| Crystal | Space group | System | Method | Remark | Result |
|---|---|---|---|---|---|
| gaseous SeOBr⁻ | - | triplet, anion of: bromooxoselenium | PBE0-D3(BJ)//ωB97X-D3(BJ) | a ground state's spin is unsure | triplet-to-singlet electronic energy change 0.12 eV |
| α-Al$_2$O$_3$ | R$\bar{3}$c, #167 | H–H complex (H$_{\mathrm{i}}$–H$_{\mathrm{i}}$), charge +2, atom: Al with 6 O at 1.80 to 2.02 Å, part of the defect | DFT-r2SCAN | - | QTAIM atomic charge of Al in the ground state 2.49 e; Bader charge difference Δq of Al (defective minus pristine crystal) -0.02 e |
| β-Si$_3$N$_4$(0001) surface terminated with 6.0 NH$_2$ and 6.0 NH per nm² | - | band of the symmetric C-H stretch of CH3 bonded to Si (2 modes per cell) at the reacting site after the step N-H* + SiMe3(NMe2) → N-SiMe2(NMe2)* + CH4, cell area 1.5 nm² | rev-vdW-DF2 | such values missed their lab check in r2SCAN+rVV10; the product may have lower forms | intensity-weighted band centre (harmonic) 2925 cm^-1 |
| orthorhombic Si$_2$N$_2$O | Cmc2$_1$, #36 | Sn on the Si site (Sn$_{\mathrm{Si}}$), total magnetic moment 1 μB for q = -1 and 0 μB for q = -2 | HISS | one charge is never the lowest (negative U) | ΔQ (-1/-2) 5.39 amu^½ Å; maximum ionic displacement between the -1 and -2 charge states 0.81 Å |
| dissociation of HfCl$_3$Br into HfCl$_2$Br and Cl in the gas phase | - | - | B2GP-PLYP-D3(BJ)//ωB97X-D3(BJ) | not checked against measurements | D_0 5.26 eV |
| gas-phase reaction CH3C(CH2)NC(CH3)NCCH2 → CH3C(CH2)NCCH2 + CH2CNH | - | - | ωB97M-V//PBE0-D3(BJ) | not checked against measurements | molar reaction enthalpy at 298 K 120.1 kJ mol⁻¹ |
| an isolated pair of neutral Zn and Pt atoms | - | lowest electronic state found, relative to the separate atoms | scalar-relativistic ωB97M-V | not checked against measurements; lacks spin-orbit coupling, which matters here | two-body interaction energy at 1.6 Å separation 9.582 eV; two-body interaction energy at 1.8 Å separation 2.257 eV; two-body interaction energy at 2 Å separation -0.494 eV; two-body interaction energy at 2.2 Å separation -1.290 eV |
| amorphous InGaZnO4 (cooled at 270 K/ps) | - | In atom (bonded to 6 O; 2.68 Å from the defect) at interstitial H (charge +1; as a hydroxyl; nearest metals Ga at 2.4 Å, Ga at 2.6 Å, In at 2.7 Å, In at 2.8 Å and Ga at 2.9 Å) | HSE06 on r²SCAN geometries | such values missed their lab check, which had only other elements; a learned potential made the glass | ¹¹⁵In quadrupolar coupling constant C_Q 244 MHz |
| Mo self-adatom on Mo(110) with 25 at.% Ge in the outermost layer | - | - | transition-state theory on PBEsol with r²SCAN+rVV10's prefactor | not checked against measurements; the added element's arrangement is assumed | per-path rate constant for hopping in the lowest-barrier direction at 25 °C 0.0013 s⁻¹; per-path rate constant for hopping in the lowest-barrier direction at 100 °C 1.4 s⁻¹; per-path rate constant for hopping in the lowest-barrier direction at 250 °C 4200 s⁻¹; per-path rate constant for hopping in the lowest-barrier direction at 400 °C 350000 s⁻¹ |
| fcc Cu(110) with one surface Cu vacancy per cell | - | 108 Å² surface cell | r²SCAN + Boltzmann transport | this method missed its lab check | non-specularity 1 − p of electron scattering (0 if specular) 0.172; one surface's contribution to (ρ − ρ$_0$)d in a thick film, averaged over all current directions 2.26 μΩ cm nm; resistivity size-effect coefficient per surface, Δρ × t, thick-film limit, transport along [1$\bar{1}$0] 1.47 μΩ cm nm; resistivity size-effect coefficient per surface, Δρ × t, thick-film limit, transport along [001] 3.05 μΩ cm nm; diffuse-scattering cross-section of a single defect 6.7 Å²; Δ(ρt)/n$_d$ with n$_d$ in nm⁻² (clean surface as reference) 0.88 μΩ cm nm |
| cubic Nb | Im$\bar{3}$m, #229 | isolated [100] wire in vacuum, 1.52 nm in diameter,, periodic cell containing 33 atoms | RPBE on rescaled r²SCAN geometries | this method missed its lab check on elements' work functions | work function 3.72 eV |
| elementary step CH$_3$O* → CH$_3$* + O* on the Al-terminated (110) surface of γ-TiAl | - | - | rev-vdW-DF2 | not checked against measurements | ΔE$_{rxn}$ (species adsorbed separately) -1.26 eV |
| a-In-Zn-O (cation ratio In:Zn = 1:3) | - | O atom (bonded to 2 In and 2 Zn; 3.08 Å from the defect) at an O vacancy (charge +2; the missing O was bonded to 2 In and 2 Zn; nearest metals Zn at 1.8 Å, Zn at 2.4 Å, In at 2.6 Å, Zn at 2.6 Å and In at 2.7 Å) | HSE06 on r²SCAN geometries | such values missed their lab check; a learned potential made the glass | ¹⁷O quadrupole coupling C_Q (eQV_zz/h) -3.84 MHz |
| fragmentation of adsorbed SiI$_2$OCH(CH$_3$)$_2$ into CH$_3$CH(CH$_3$)O and SiI$_2$ adspecies on Si-terminated TiSi$_2$(111), Strukturbericht C54 | - | - | harmonic transition-state theory on optB88-vdW//rev-vdW-DF2 | the same calculation in rev-vdW-DF2 missed its lab check on barriers | log10(k$_1$/s⁻¹), forward step, T = 200 °C 7.2; log10(k$_1$/s⁻¹), forward step, T = 300 °C 8.3; log10(k$_1$/s⁻¹), forward step, T = 400 °C 9.0; log10 of the reverse rate coefficient in s⁻¹ per surface site at 300 °C, for unit coverages of the reacting species 10.7 |
| [Cu(H$_2$O)$_6$]²⁺ + C$_6$H$_4$NO$_2$⁻ = [Cu(C$_6$H$_4$NO$_2$)(H$_2$O)$_4$]⁺ + 2 H$_2$O (aqueous) | - | ligand, in any protonation state: picolinate | r²SCAN-D4/SMD//B3LYP-D4 with 12 explicit outer waters | the same calculation in ωB97M-V/SMD missed its lab check; the method's mean absolute error on like measurements is 1.9 log units | log10 of the association constant at 25 °C 10.5 |
| germanium adatom on a free-standing trigonal-prismatic (2H) WSe$_2$ monolayer | - | - | r²SCAN+rVV10 | not checked against measurements | formation energy when neutral (from diamond-structure Ge) 2.96 eV |